Calculated properties

Compound; Symmetry; Case; Functional; Remark; Result
In-Zn-O in the amorphous phase (In:Zn at. ratio 1:5); -; "Zn atom (bonded to 4 O; 3.20 Å from the defect) at two interstitial H from a split H2 (charge 0; as one H on metal and a hydroxyl; the metals nearest to either H are Zn at 1.6 Å, Zn at 2.4 Å, Zn at 2.5 Å, In at 2.6 Å and In at 2.7 Å)"; HSE06 on r2SCAN geometries; "such values missed their lab check; a learned potential made the glass; includes a lasting rearrangement of the glass"; ⁶⁷Zn quadrupolar coupling constant C_Q 27.9 MHz
a shorted capacitor of polar (Pca21) Hf0.5Zr0.5O2 (111) between Ru(0001) electrodes; -; 6 cation planes thick, ordered alloy, hcp Ru strained to fit the film, abrupt single-domain model, polarization counted from cubic fluorite, with Mg in place of all the outermost cations and 1 O removed for each outermost cation at its top interface, polarized away from the top interface; RPBE on r2SCAN+rVV10 geometries; the same calculation in HSE06 missed its lab check; "E_C − E_F at the interface that the polarisation points away from 2.64 eV; electron barrier Φ_e at the interface with positive bound polarization charge 1.75 eV; Schottky barrier for holes Φ_Bp (P away from the contact) 1.47 eV; E_F − E_V at the interface that the polarisation points towards 2.36 eV"
a-SiO2 surface at a coverage of 4.1 OH/nm²; -; "band of the symmetric Si-C stretch of CH3 bonded to Si (mixed with the symmetric Si-O stretch of O bonded to two Si; motion of the slab's own bonds; one mode per cell) at the reacting site after the step O-H* + SiMe3(OEt) → O-SiMe3* + EtOH, 1.5 nm² per periodic cell"; rev-vdW-DF2; "such values missed their lab check in r2SCAN+rVV10; one small patch, and a learned potential made the glass; the product may have lower forms; less sure, as it couples to atoms that were held"; harmonic frequency 577 cm^-1
non-crystalline Ga2O3; -; Ga atom (bonded to 4 O at 1.86 to 1.92 Å), defect-free, melt-quenched sample 7; HSE06 on r2SCAN geometries; "such values missed their lab check; a learned potential made the glass"; ⁷¹Ga NMR quadrupolar coupling parameter C_Q 14.5 MHz
the gas-phase dissociative ionization e⁻ + YH(OEt)2 → YH(OEt) + OEt⁺ (rearranged) + 2 e⁻; -; -; CCSD(T)//ωB97X-D3(BJ); not checked against measurements; thermochemical threshold at 0 K 11.35 eV
bare (111)-oriented Ir; -; "band of the bend of IrH bonded to 9 Ir (the higher in wavenumber of 2 such; one mode per cell) at the reacting site before the step Br* + H* → HBr (earlier: HBr dissociates at a bond to H), 1.0 nm² per periodic cell"; rev-vdW-DF2; such values missed their lab check in r2SCAN+rVV10; harmonic frequency 445 cm^-1
Mo atom inserted into amorphous MgSiO3; -; charge q = +2, E_F − E_VBM = E_g/2, mean of the per-cell minimum-energy sites; HSE06 on r2SCAN geometries; "not checked against measurements; a learned potential made the glass; the glass settled further in some cells"; insertion energy relative to an isolated Mo atom -2.91 eV
Rh atom inserted into amorphous Zn2SiO4; -; charge state +2, ground-state site in each structural model, averaged over models; DFT-r2SCAN; a learned potential made the glass; "Bader effective charge of Rh, positive for electron loss 1.04 e; N↑ − N↓ 1 μB"
aqueous Ti(OH)3-OTi(OH)3 + HF reaction (Ti–O cleavage, TiO2 cluster model); -; 1 further explicit water, etchant at 1 mol/L, an alternative to the lowest path found, a path on which the metal first binds the new group; LC-ωPBE-D3(BJ)/SMD//B3LYP-D4; "this method missed its lab check; the metal has fewer neighbors than in many solids, so may react far more easily than its film; the metal may hold too few waters; ωB97M-V's barriers on metals are below measured ones; forms with a further bridge, which can be much lower, were left out"; largest free energy barrier at 25 °C measured from the reactants or any preceding minimum 52.4 kJ mol⁻¹
α-alumina; R-3c, no. 167; C atom occupying an O lattice site complexed with a Cl atom occupying an O lattice site, charge 0, spin 1/2, about C1 symmetry, nucleus: Al with 5 O at 1.84 to 2.22 Å and 1 C at 1.97 Å, 1.97 Å from the atom with the most spin; DFT-HSE06; -; "quadrupole coupling constant C_Q(²⁷Al) -12.2 MHz; EFG asymmetry parameter η 0.17; Voronoi atomic spin population ρ 0.020 electrons; s-orbital spin population in the atom's PAW sphere 0.003 electrons; PAW-sphere p spin population of the atom 0.005 electrons; integrated d spin density inside the atomic PAW sphere 0.004 electrons"
β-Si3N4(0001) slab capped with 6.0 NH2/nm² and 6.0 NH/nm²; -; etch step (*N)2(*NH)SiCl + HF(g) + H2O(g) → (*N)2SiClF···*NH2 + H2O(g) (HF adding across the Si-N back bond (to *NH), with H2O as the proton's relay), A_cell = 1.50 nm²; r2SCAN+rVV10; -; theoretical pre-reaction bandgap of the thin slab with surface states 3.91 eV
m-hafnium oxide; -; F atom occupying an O lattice site complexed with an In atom occupying a Hf lattice site, charge +1, spin 1/2, on the O site with 3 Hf at a mean 2.08 Å, about C1 symmetry, nucleus: O with 2 Hf at 2.04 to 2.10 Å and 1 In at 2.09 Å, 2.81 Å from the atom with the most spin; DFT-HSE06; -; PAW-sphere p spin population of the atom 0.024 electrons
elementary step Si2H6* → SiH3SiH2* + H* on CoSi(100) (Co/Si termination, PF3 precoverage 4.3 nm⁻²); -; slab cell with a surface area of 1.17 nm²; harmonic transition-state theory on r2SCAN+rVV10//rev-vdW-DF2; "the same calculation in rev-vdW-DF2 missed its lab check on clean surfaces' barriers; the slab's lower magnetic state isn't used"; "log10 of the rate constant of the forward reaction in s⁻¹ at 200 °C 12.1; log10 of the rate constant of the forward reaction in s⁻¹ at 300 °C 12.2; log10 of the rate constant of the forward reaction in s⁻¹ at 400 °C 12.3; 300 °C reverse rate constant per site at unit coverages, log10(k/s⁻¹) 11.2; common logarithm of the reaction probability per surface collision from the gas phase at 300 °C, layer blocking not included 0.0"
wurtzite aluminum nitride; -; Ge atom occupying an Al lattice site complexed with a N monovacancy, total magnetization (μB): 0 for q = -2, 1 for q = -3; HISS; such values missed their lab check; full width at half maximum of the emission band at 0 K for hole capture at charge -3 0.44 eV
MgO; Fm-3m; Rh on Mg's site, charge 0, spin 1/2, about D4h symmetry, nucleus: Rh with 6 O at 2.12 to 2.28 Å, part of the defect and with the most spin; PBEsol on HSE06 geometries; "transition-metal guests' couplings missed their lab check; the orbital term is left out, and may be large"; "A_iso(¹⁰³Rh) 24.7 MHz; anisotropic ¹⁰³Rh hyperfine constant b (A∥ = a + 2b) -25.1 MHz"
In-Ga-O in the amorphous phase (In:Ga at. ratio 1:5); -; "O atom (neighbours Ga at 1.81 Å (which has 4 O), Ga at 1.92 Å (3 O), In at 2.12 Å (5 O); 2.17 Å from the defect) at an O vacancy (charge 0; the missing O was bonded to 4 Ga; nearest metals Ga at 1.3 Å, Ga at 1.6 Å, Ga at 2.3 Å, Ga at 2.3 Å and Ga at 3.4 Å), 1 eV broadening, energies calibrated against the measured ZnO peak"; r2SCAN with half a core hole; "not checked against measurements; a learned potential made the glass"; "peak absorption cross section at the oxygen K edge (1st peak out of 2) 1.07 Mb; peak absorption cross section at the oxygen K edge (2nd peak out of 2) 1.19 Mb"
diffusion of the pair of substitutional S and a vacancy on Al sites along the Σ5 (310)[001] symmetric tilt grain boundary in CsCl-type RuAl; -; -; RPBE; "not checked against measurements; the defect's lowest form includes an antisite, and might come apart; not relaxed in its magnetic state; a lower path may exist"; "migration barrier along the easiest direction, referenced to bulk -1.26 eV; migration barrier in the easiest direction minus the bulk's, plus the segregation energy -3.53 eV"
rutile titanium dioxide; -; Ga atom occupying a Ti lattice site complexed with a Ga atom occupying a Ti lattice site, charge -1, spin 1/2, about C2 symmetry, nucleus: O with 2 Ga at 2.04 Å and 1 Ti at 2.16 Å, with the most spin; r2SCAN on HSE06 geometries; this charge is never the stable one; "oxygen-17 quadrupole coupling constant (QCC) -11.6 MHz; Voronoi atomic spin population ρ 0.796 electrons"
zinc blende Si0.5Ge0.5; -; F interstitial defect complexed with an O interstitial defect, an ordered alloy, charge 0, spin 1/2, about Cs symmetry, nucleus: Ge with 4 Si at 2.40 Å, 3.83 Å from the atom with the most spin; r2SCAN on HSE06 geometries; "this charge is never the stable one; sensitive to the k-mesh"; Voronoi atomic spin population ρ 0.044 electrons
amorphous GeSe2; -; reaction Se-Se + HBr → Se-Br + H-Se of one molecule with one Se-Se bond, at one 2.41 Å bond picked for a low transition state, with the attacked Se bonded to 1 Ge and 1 Se, and the leaving Se to 1 Ge and 1 Se at an angle of 86° to the bond; r2SCAN+rVV10; "this method missed its lab check on reaction energies; a learned potential made the glass"; reaction energy relative to the gas-phase molecule and the pristine glass (negative = exothermic) 0.60 eV
reaction Ti(CH3)Cl3* → Ti(CH3)Cl2* + Cl* on Al-terminated γ-TiAl(110) precovered with 17.5 Al per nm²; -; slab cell with a surface area of 1.37 nm²; rev-vdW-DF2; DFT didn't follow the whole path; "titanium-chlorine distance in the activated complex (bond being broken) 2.29 angstrom; magnitude of the imaginary vibrational wavenumber at the saddle point, slab kept rigid 38 cm^-1; total net Bader charge of the adsorbed species in the TS geometry -0.41 e; ZPE correction to the forward barrier -0.02 eV"
amorphous In-Ga-Zn-O (In:Ga:Zn = 3:1:1); -; "In atom (bonded to 6 O; 3.96 Å from the defect) at interstitial H (charge +1; as a hydroxyl; nearest metals Ga at 2.4 Å, In at 2.6 Å, Ga at 2.6 Å, In at 2.9 Å and In at 2.9 Å)"; LAK on r2SCAN geometries; "such values missed their lab check, which had only other elements; a learned potential made the glass; the sign means little, as η is near 1"; quadrupole coupling constant C_Q of ¹¹⁵In -221 MHz
Pca2₁ ZrO2 with Sr on 3.12% and Nb on 6.25% of the cation sites; -; stress-free, one Zr29Nb2SrO64 SQS, monodomain, 1 = long axis, 3 = polarization direction with fluorite as the nonpolar reference; DFT-HSE06; not checked against measurements; "elastic modulus C11 314 GPa; elastic modulus C22 382 GPa; elastic modulus C33 376 GPa; elastic modulus C23 124 GPa; elastic modulus C13 88 GPa; elastic modulus C12 119 GPa"
[Ba(C3H2O4)(OH)(H2O)5]⁻ dissolved in water; -; "distorted capped trigonal prismatic, singlet, ligand bound by 1 carboxyl O; ligand, in any protonation state: malonate"; ωB97M-V/SMD//B3LYP-D4 with no outer waters; -; "intrinsic atomic orbital partial charge on barium 1.84 e; intrinsic atomic orbital charge on the malonate ligand -1.74 e; average IAO charge per water ligand -0.03 e; net IAO charge on coordinated hydroxide -0.97 e; most positive IAO partial charge among the hydrogen atoms 0.422 e"